First-principles data

r2SCAN+rVV10 run on an antiparallel bilayer of GaSe-type InTe midway between AbbA BaaB and AbbA CbbC stacking, sites lettered from the bottom, anions in capitals (remark: not checked against measurements) finished: energy difference from the AbbA BaaB stacking = 21.53 meV per unit cell, spacing of the atomic planes bounding the van der Waals gap = 3.551 angstrom
DFT-HSE06 run on wurtzite aluminium nitride, defect pair of a native N interstitial and Sc substituting for Al, charge +1, spin 1, about Cs symmetry, nucleus: N with 4 Al at 1.84 to 1.91 Å, 2.72 Å from the atom with the most spin, mean of 2 alike finished: integrated p spin density inside the atomic PAW sphere = 0.020 electrons
rev-vdW-DF2 on r2SCAN+rVV10 geometries run on one Re atom on free-standing monolayer 1H-WSe2 with O in place of one Se of the upper face (remark: not checked against measurements; leaving the opening costs more; a lower state that displaces an atom of the sheet isn't counted) finished: barrier to cross the sheet from its most stable binding site = 1.50 eV
DD-PBE0 on HSE06 geometries run on monoclinic HfO2 (P21/c), Nb on Hf's site next to Zr on Hf's site, charge 0, spin 1/2, about C1 symmetry, nucleus: O with 1 Nb at 2.04 Å, 1 Zr at 2.04 Å and 1 Hf at 2.14 Å, 2.04 Å from the atom with the most spin finished: ¹⁷O Fermi contact term = 3.00 MHz, ¹⁷O anisotropic HFCC A_aniso (A∥ = A_iso + 2A_aniso) = -3.78 MHz, ∫(ρ↑ − ρ↓) dV over the atom's Voronoi cell = 0.033 electrons
RPBE//r2SCAN+rVV10 run on initially clean NiSi(010) (Pnma setting, b the shortest axis) after adsorption of 21.3 F/nm², surface unit cell of 1.13 nm² (remark: a rebuilt layer, which a real surface needn't reach; the starting surface has a lower form) finished: work function Φ = 5.44 eV, change in work function from the unmodified surface = 0.89 eV
rev-vdW-DF2 run on Zr(MeCp)2 adsorbed on Al-terminated D023-ZrAl3(110) (remark: this method missed its lab check) finished: energy of formation from Zr(s), CH₄(g) and H₂(g) = 9.59 eV
ωB97M-V/SMD//B3LYP-D4 run on the aqueous cleavage of the In-O bond of In(OH)2(H2O)-OIn(OH)2(H2O) (a cluster model of In2O3) by oxalic acid, 3 further explicit waters, etchant at 1 mol/L, a path on which the metal first binds the new group (remark: this method missed its lab check; includes the metal's uptake of water; the metal may hold too few waters; forms with a further bridge, which can be much lower, were left out) finished: electronic energy of the first transition state (In-O bond formation) relative to the separated reactants = -166.2 kJ/mol, electronic energy of transition state 2, where the indium–oxygen bond forms, relative to infinitely separated reactants = -189.6 kJ/mol
LAK with a full core hole on r2SCAN geometries run on amorphous Ga-Zn mixed oxide with a molar Ga-to-Zn ratio of 2:1, O atom (neighbours Ga at 1.84 Å (which has 4 O), Ga at 1.88 Å (4 O), Ga at 1.92 Å (5 O); 1.85 Å from the defect) at an O vacancy (charge +2; the missing O was bonded to 2 Ga and 1 Zn; nearest metals Ga at 1.9 Å, Ga at 2.2 Å, Zn at 2.5 Å, Ga at 3.4 Å and Ga at 3.5 Å) (remark: such values missed their lab check; a learned potential made the glass) finished: shift in the O K-edge absorption threshold with respect to the same atom without the defect = 0.30 eV, shift of the intensity-weighted mean energy of the O K-edge absorption vs. the same atom with the defect absent = -0.16 eV
DFT-r2SCAN run on amorphous In-Ga mixed oxide with a molar In-to-Ga ratio of 1:2, O atom (bonded to 1 In and 2 Ga; 2.77 Å from the defect) at interstitial H (charge -1; as H on metal; nearest metals Ga at 1.6 Å, In at 1.9 Å, Ga at 2.9 Å, Ga at 3.3 Å and In at 3.6 Å) (remark: not checked against measurements; a learned potential made the glass; usually not the lowest form at this charge; without the cell's charged background, about 0.2 eV higher per unit of positive charge; with the core hole its sign may differ) finished: initial-state oxygen 1s core-electron binding energy minus its mean value in the film without defects = 0.35 eV, O 1s binding energy shift without final-state effects, relative to the same atom in the absence of the defect = 0.13 eV
ωB97X-D3(BJ) run on gas-phase intermediate of the ligand exchange VCl₄ + Al(N(CH₃)₂)3 → V(N(CH₃)₂)Cl₃ + Al(N(CH₃)₂)2Cl, doublet, with both the old and the new bonds, off the path finished: separation of the aluminum and chlorine atoms between which the reaction forms a bond = 2.20 angstrom, Al-Cl Mayer bond order (bond formed by the reaction) = 0.78
r2SCAN on HSE06 geometries run on 4H-carborundum (P6₃mc, #186), Tc substituting for Si, 4H polytype, charge +1, spin 1, on the quasi-cubic site of Si, about C3v symmetry, nucleus: Si with 4 C at 1.88 to 1.90 Å, 3.15 Å from the atom with the most spin, mean of 9 alike finished: ∫(ρ↑ − ρ↓) dV over the atom's Voronoi cell = 0.021 electrons
DFT-r2SCAN run on polar orthorhombic ZrO₂ (space group Pca2₁), epitaxially strained to the (011) plane of the polar phase at +2% biaxial strain, in its own lowest-energy orientation (remark: not checked against measurements) finished: energy above the polar Pca2_1 film = 0.0 meV per formula unit